First-principles data

At the TPSS level, ScInAl2N4 [I-4] (remark: doubtful: it includes the strain energy of another functional's geometry) shows a ΔH_f of -1.08 eV atom⁻¹.
According to DFT-r2SCAN, rhombohedral Ba3 Bi2 [R-3] has a volume of 47.0 Å³/atom.
At the MACE-MPA-0 (machine-learned potential) level, monoclinic Al2 Au1 Mg4 Pd3 [C2] shows a volume of 18.1 Å³/atom.
At the GW (G0W0 from r2SCAN) level, orthorhombic C3 Ge2 Zr1 [Imm2] shows a theoretical band gap of 1.29 eV.
At the TASK level, Ba2SF2 [P-3m1] (on the lattice of Sr2SF2) shows a theoretical minimum direct band gap of 5.059 eV.
At the DFT-HSE06 level, TiSiC2 [P3m1] (at 6 GPa) shows a ΔV/V_0 of -2.903 %.
At the PBEsol+D3(BJ) level, trigonal ordered GaTe0.25S0.75 [P3m1] shows a bulk modulus B of 39 GPa.
At the PET-MAD-S 1.6+D3(BJ) (machine-learned potential) level, tetragonal Ca2 Si1 Te4 [I-42m] shows a lowest optical phonon frequency at Γ (imaginary shown as negative) of 15.44 cm⁻¹.
According to DFT (LDA), CaGe3S4 [Pm] (+2.4% biaxial strain in the (010) plane) (remark: doubtful: the cells may differ in a second way, such as a distortion that only some of them made, so their differences needn't come from the stated change) has a theoretical band gap of 0.60 eV.
According to DFT-r2SCAN, monoclinic Cl1 H1 I1 K1 [Pm] (under 2 GPa) (remark: without LO-TO splitting) has a top zone-centre optical mode of 1295 cm⁻¹.
According to r2SCAN0, Cd4SSeTe2 [R3m] has a theoretical band gap of 1.76 eV.
At the rVV10 level, rhombohedral Al1 Cl3 [R-3] (under 3 GPa) (remark: without LO-TO splitting) shows a top zone-centre optical mode of 433 cm⁻¹.
At the DFT (LDA) level, tetragonal Li1 Mg1 Rb1 S2 [I-4m2] (remark: doubtful) shows an effective mass of electrons of 0.28 m_0.
At the DFT-r2SCAN level, K3Sc3Se2STe3 [Cm] (-0.8% uniaxial strain along [100]) shows a strain energy per atom of 0.365 meV/atom and a longitudinal stress in uniaxial tension (+) or compression (−) of -0.511 GPa.
According to DFT-r2SCAN, Sr2CuO3 [Immm] (+2.4% biaxial strain in the (001) plane, other dimensions held) has a nearest-neighbor distance averaged over all atoms of 2.142 angstrom, a shortest O–X distance (X in the first shell) of 1.932 angstrom and a distance from oxygen to the furthest atom in its first coordination sphere of 2.012 angstrom.
According to PET-OMat-S (machine-learned potential), Rh4CuAl5 [P4/mmm] has an elastic stiffness c44 of 103.9 GPa, a ν_VRH of 0.291, a longitudinal sound velocity v_l (polycrystalline) of 6.096 km s⁻¹, a transverse wave speed c_T in a polycrystalline solid of 3.309 km s⁻¹ and a θ_D from elastic constants of 461.8 K.